Simulation summary

formula & space group & theory & theoretical energy gap [eV] \\
\hline
LaUW2B8 & Amm2 & DFT (PBEsol) & 0.00 \\